formula	space group	system	functional	remark	formation energy [eV]
Ca2AlO4	I4/mmm	neutral Al vacancy (V_Al), 35 atoms per supercell, pure elements as reference	DFT (r2SCAN)	-	13.57
Ru2BiO6	P-31m	neutral Bi self-interstitial (Bi_i), 27 atoms per supercell, pure elements as reference	DFT (r2SCAN)	-	1.09
La6CuSe5	C2/m	neutral La vacancy (V_La) (site 2 of 2), 36 atoms per supercell, pure elements as reference	WC	doubtful: it includes the strain energy of another functional's geometry	3.03
MgAu6In	P-6m2	neutral Au interstitial, 24-atom cell, from the pure elements	hybrid DFT (HSE06)	doubtful: it includes the strain energy of another functional's geometry	2.18
Sc2Rh4Pt2B	I4/mmm	neutral Rh-on-Pt antisite (Rh_Pt), 36 atoms per supercell, pure elements as reference	SevenNet-0 (machine-learned potential)	-	0.29
In5Al2PAs6	Imm2	neutral interstitial H atom (H_i), 28 atoms per supercell, pure elements as reference	hybrid DFT (HSE06)	doubtful: it includes the strain energy of another functional's geometry	2.06
CdZn3S2Te2	Pm	neutral Zn-on-S antisite (Zn_S) (next to 1 Cd and 3 Zn), 32 atoms per supercell, pure elements as reference	DFT-PBEsol	-	3.68
Ti5Zn2Ga5	C2/m	neutral Zn vacancy, 36-atom cell, from the pure elements	MACE-MPA-0 (machine-learned potential)	-	0.99
Cs2NaVO4	P21/m	neutral Cs vacancy (7-fold site), 32-atom cell, from the pure elements	DFT-PBEsol	doubtful	4.38
LaYGa2Al2	P-3m1	neutral La vacancy (V_La), 24 atoms per supercell, pure elements as reference	PET-OMat-S (machine-learned potential)	-	3.69
beta-Po	-	neutral interstitial C atom (C_i), 32 atoms per supercell, pure elements as reference	TM	doubtful: it includes the strain energy of another functional's geometry	4.89
MgTaRuCo	F-43m	neutral Ta vacancy (V_Ta), 32 atoms per supercell, pure elements as reference	hybrid DFT (HSE06)	doubtful: it includes the strain energy of another functional's geometry	5.82
In4NAs3	P-4m2	neutral In vacancy (next to 2 N), 32-atom cell, from the pure elements	DFT (r2SCAN)	-	3.35
TaReSi	P31m	neutral Re-on-Si antisite (Re_Si) (6-fold site), 27 atoms per supercell, pure elements as reference	DFT-PBEsol	-	2.98
RuRh5Pd2	I4/mmm	neutral Rh-on-Pd antisite (Rh_Pd), 32 atoms per supercell, pure elements as reference	hybrid DFT (HSE06)	doubtful: it includes the strain energy of another functional's geometry	-0.06
Sc3AlO6	C2/m	neutral Al-on-Sc antisite (Al_Sc) (6-fold site), 40 atoms per supercell, pure elements as reference	MACE-MPA-0 (machine-learned potential)	-	1.12
LiH3NI	P21	neutral H vacancy (V_H) (site 3 of 3), 24 atoms per supercell, pure elements as reference	HSE06+D3(BJ)	doubtful: it includes the strain energy of another functional's geometry	2.70
Sr2BeP2	Cmc21	neutral Be interstitial, 30-atom cell, from the pure elements	DFT (r2SCAN)	-	1.48
Zn8S5Se3	R3m	neutral Zn vacancy (site 8 of 8), 48-atom cell, from the pure elements	DFT (r2SCAN)	-	4.31
MgSn2HgSe4	P2/m	neutral Mg-on-Sn antisite (Mg_Sn) (site 1 of 2), 32 atoms per supercell, pure elements as reference	DFT (r2SCAN)	-	-2.04
Mn2Cr3AlS8	R-3m	neutral Mn vacancy (V_Mn), 28 atoms per supercell, pure elements as reference	r2SCAN+rVV10	doubtful: it includes the strain energy of another functional's geometry	3.96
Ca3YPt4	I4/mmm	neutral Y vacancy (V_Y), 32 atoms per supercell, pure elements as reference	hybrid DFT (HSE06)	doubtful: it includes the strain energy of another functional's geometry	4.48
LaRuIn5	P4/mmm	neutral La-on-In antisite (La_In) (11-fold site), 28 atoms per supercell, pure elements as reference	optB88-vdW	doubtful: it includes the strain energy of another functional's geometry	0.25
Ge15Si	Cm	neutral Ge vacancy (V_Ge) (site 13 of 15), Ge-rich limit, 64-atom supercell	MACE-MPA-0 (machine-learned potential)	-	1.94
PbSnS2	R-3m	neutral Sn vacancy, 32-atom cell, from the pure elements	PET-OMat-S (machine-learned potential)	-	1.01
Pd2AuBi4	R-3m	neutral Pd-on-Au antisite (Pd_Au), 28 atoms per supercell, pure elements as reference	rev-vdW-DF2	doubtful: it includes the strain energy of another functional's geometry	-0.31
Cd5Zn3Se8	Cm	neutral Se vacancy (V_Se) (site 8 of 8), 32 atoms per supercell, pure elements as reference	DFT (r2SCAN)	-	3.00
Sn3Ge7Si2	P3m1	neutral Ge-on-Sn antisite (Ge_Sn) (next to 1 Si and 3 Sn), 36 atoms per supercell, pure elements as reference	vdW-DF-cx	doubtful: it includes the strain energy of another functional's geometry	-0.45
Au4Ag3Bi	Pmma	neutral Au-on-Ag antisite (Au_Ag) (site 1 of 3), 32 atoms per supercell, pure elements as reference	DFT (r2SCAN)	-	0.10
La2Zn2In	P4/mbm	neutral La self-interstitial (La_i), 30 atoms per supercell, pure elements as reference	hybrid DFT (HSE06)	doubtful: it includes the strain energy of another functional's geometry	2.06
Zr4TiN5	I4/m	neutral N self-interstitial (N_i), 30 atoms per supercell, pure elements as reference	r2SCAN+SOC	doubtful: it includes the strain energy of another functional's geometry	2.45
Na4BaAs2	R-3m	neutral Na vacancy (V_Na) (11-fold site), 28 atoms per supercell, pure elements as reference	r2SCAN+D3(BJ)	doubtful: it includes the strain energy of another functional's geometry	1.30